Computed values

compound	space group	case	theory	remark	surface formation energy [J/m2]
monoclinic Cu₂ZrTe₃	C2/m	(60-1) slab	r2SCAN+rVV10	-	0.42
tetragonal AgCuMgSiTe₄	I-4	(101) slab	r2SCAN+rVV10	-	0.47
Pd3Ge	I4/mcm	(211) surface	r2SCAN+rVV10	-	1.77
tetragonal Si₂BAs	I-42d	(211) slab	r2SCAN+rVV10	may be polar	1.75
monoclinic LiLa₃MnO₇	P2₁/m	(011) slab	DFT (r2SCAN)	-	1.04
Bi3InSe6	R3m	(11-20) surface	r2SCAN+rVV10	-	0.58
MgCdGe2P4	I-4	(110) surface	DFT (r2SCAN)	-	0.78
orthorhombic K₂S₃	Cmc2₁	(110) slab	DFT (r2SCAN)	-	0.20
LaFeGe3	I4mm	(100) surface	DFT (r2SCAN)	-	0.96
hexagonal Zr₆RuBi₂	P-62m	(21-30) slab	DFT (r2SCAN)	-	1.36
orthorhombic Fe₅B₆	Cmmm	(131) slab	DFT (r2SCAN)	-	1.81
orthorhombic TaW₃	Immm	(114) slab	r2SCAN+rVV10	-	4.07
Ag2HgGeTe4	I-42m	(102) surface	r2SCAN+rVV10	-	0.37
orthorhombic Rh₂Sn	Pnma	(100) slab	r2SCAN+rVV10	-	1.97
orthorhombic GdTiO₃	-	(010) slab	r2SCAN+rVV10	-	1.77
monoclinic AgGe₃Te₄	Pm	(111) slab	r2SCAN+rVV10	-	0.43
orthorhombic ZrSi₂	Cmcm	(111) slab	DFT (r2SCAN)	-	1.54
trigonal Sc₆O	P-31m	(11-21) slab	DFT (r2SCAN)	-	1.27
TaCuAl	Amm2	(111) surface	DFT (r2SCAN)	-	2.47
orthorhombic LaSbTe	Pnma	(102) slab	r2SCAN+rVV10	perhaps lowered by a distortion	0.77
trigonal NaSn₄Se₈	P-3m1	(01-11) slab	r2SCAN+rVV10	-	0.36
monoclinic Al₅As₃S₃	Cm	(010) slab	DFT (r2SCAN)	-	0.76
rhombohedral CuGePS	R3m	(01-18) slab	DFT (r2SCAN)	-	0.71
orthorhombic FeCo₂B	Pnma	(120) slab	DFT (r2SCAN)	-	2.82
hexagonal VCrB₄	P6/mmm	(20-23) slab	DFT (r2SCAN)	-	2.62
karrooite (MgTi2O5)	Cmcm	(023) surface	DFT (r2SCAN)	-	0.87
(XeF2)(N2O4)	P-1	(100) surface	r2SCAN+rVV10	may be polar	0.43
monoclinic Pt₈Si₂B	C2/m	(11-3) slab	DFT (r2SCAN)	-	1.74
tetragonal Ta₅Ge₃	I4/mcm	(310) slab	DFT (r2SCAN)	-	2.24
tetragonal Ti₄WIr₃	I4/mmm	(213) slab	DFT (r2SCAN)	-	2.71
tetragonal La₃ZrPd₁₂	P4/mmm	(001) slab	DFT (r2SCAN)	-	1.38
cubic Ho₄RhIn	F-43m	(111) slab	DFT (r2SCAN)	-	1.14